Calculated properties

HSE06 on r2SCAN geometries run on InGaZnO4 (amorphous, low density, 5.24 g/cm³), O atom (bonded to 1 In, 1 Ga and 1 Zn; 3.61 Å from the defect) at an O vacancy (charge +2; the missing O was bonded to 2 In and 2 Zn; nearest metals Zn at 2.3 Å, Zn at 3.1 Å, In at 3.1 Å and In at 3.2 Å) (remark: such values missed their lab check; a learned potential made the glass) finished: ¹⁷O quadrupole coupling constant (C_Q) = -5.22 MHz